Computed values

At the DFT (r2SCAN) level, rhombohedral BaMn₃FeF₁₁ (No. 161) shows a volume of 14.4 Å³/atom.
At the r2SCAN+rVV10 level, Mg2O(CN2) (C2/m) shows a volume of 10.0 Å³/atom.
According to r2SCAN+rVV10, tetragonal Mn₆CN₂ (No. 141) has a volume of 10.9 Å³/atom.
According to DFT (r2SCAN), CaGa5Si3 (Cmcm) has a volume of 19.5 Å³/atom.
According to DFT (r2SCAN), monoclinic Ba₂(AsO₄)F (No. 14) has a volume of 18.4 Å³/atom.
At the DFT (r2SCAN) level, triclinic LaMn₃AlN₄ (No. 2) shows a volume of 12.2 Å³/atom.
According to r2SCAN+rVV10, triclinic ScSb₃Te₆ (No. 2) has a volume of 32.5 Å³/atom.
According to hybrid DFT (HSE06), CeSiC2 (I-42d) has a volume of 13.0 Å³/atom.
At the hybrid DFT (HSE06) level, tetragonal ordered Ba₀.₅Sr₀.₅TcO₃ (No. 123) shows a volume of 12.7 Å³/atom.
At the DFT (r2SCAN) level, tetragonal SmPd₂Al₂ (No. 129) shows a volume of 18.8 Å³/atom.
At the DFT (r2SCAN) level, rhombohedral Fe₇Co₈Sn (No. 166) shows a volume of 11.9 Å³/atom.
According to DFT (r2SCAN), orthorhombic PaBC (No. 63) has a volume of 12.8 Å³/atom.
According to DFT (r2SCAN), rhombohedral HfTa₂C₂ (No. 166) (NM calculation) has a volume of 13.3 Å³/atom.
At the DFT (r2SCAN) level, triclinic In₅C₃ (No. 2) shows a volume of 20.9 Å³/atom.
At the r2SCAN+U level, hexagonal ordered CoIn₀.₅Al₀.₅O₃ (No. 193) shows a volume of 10.5 Å³/atom.
According to DFT (r2SCAN), monoclinic CaY₂Ag₂O₅ (No. 11) has a volume of 16.0 Å³/atom.
According to r2SCAN+U, monoclinic AlMoO₃ (No. 11) has a volume of 11.9 Å³/atom.
According to DFT (r2SCAN), tetragonal Al₂MoO₆ (No. 136) has a volume of 9.6 Å³/atom.
At the DFT (r2SCAN) level, tetragonal Ho₂In₃ (No. 83) shows a volume of 25.4 Å³/atom.
According to r2SCAN+rVV10, monoclinic LaMn₂SnBi₅ (No. 11) has a volume of 28.6 Å³/atom.
At the DFT (r2SCAN) level, triclinic Sr₂Y₂O₅ (No. 2) shows a volume of 17.0 Å³/atom.
At the DFT (r2SCAN) level, triclinic Ga₂AlB₃ (No. 2) (NM calculation) shows a volume of 11.9 Å³/atom.
According to DFT (r2SCAN), orthorhombic BaVSe₄ (No. 33) has a volume of 26.2 Å³/atom.
According to DFT (r2SCAN), monoclinic Nd₂Tb₄O₈(O₂) (No. 12) has a volume of 14.1 Å³/atom.
According to r2SCAN+U, monoclinic FeScTaO₅ (No. 9) has a volume of 11.4 Å³/atom.
At the r2SCAN+U level, trigonal MnTi₂GeO₆ (No. 162) shows a volume of 12.5 Å³/atom.
At the r2SCAN+U level, orthorhombic ZnFeO₂ (No. 43) shows a volume of 12.1 Å³/atom.
At the hybrid DFT (HSE06) level, monoclinic PbFe₄O₇ (No. 15) shows a volume of 14.9 Å³/atom.
At the DFT (r2SCAN) level, tetragonal Mn₂RhPt (No. 139) shows a volume of 14.2 Å³/atom.
According to DFT (r2SCAN), monoclinic CdBe₂O₃ (No. 6) has a volume of 9.1 Å³/atom.
At the r2SCAN+U level, SrFe2O5 (R-3m) shows a volume of 10.9 Å³/atom.
At the r2SCAN+U level, TiGeMoO6 (P-421m) shows a volume of 10.5 Å³/atom.